compound & system & functional & remark & result \\
\hline
antiparallel (AP) bilayer with SnS2 above HfS2 in the sliding transition from initial AbC AcB to final AbC BaC stacking & stacking order: bottom → top, anions: uppercase, in-plane lattices: strained to match & rev-vdW-DF2 & not checked against measurements; this method probably binds layers somewhat too strongly & work of separation of the AbC AcB stacked bilayer 17.74 meV/Å²; barrier height for sliding out of AbC AcB stacking 19.87 meV per unit cell; sliding energy barrier per unit area, starting from AbC AcB stacking 1.727 meV/Å²; barrier height for sliding out of AbC BaC stacking 8.44 meV per unit cell \\
HfSSe (S-Hf-Se from the bottom) on HfSe2 bilayer sliding from AbC AcB to AbC BaC stacking & stacking order: bottom → top, anions: uppercase, in-plane lattices: strained to match & r2SCAN+rVV10 & not checked against measurements & work of separation of the AbC BaC stacked bilayer 16.31 meV/Å²; barrier height for sliding out of AbC BaC stacking 12.93 meV per unit cell; sliding energy barrier per unit area, starting from AbC BaC stacking 1.081 meV/Å²; barrier height for sliding out of AbC AcB stacking 12.09 meV per unit cell; max. interlayer shear stress τ_max leaving AbC BaC stacking order 250 MPa \\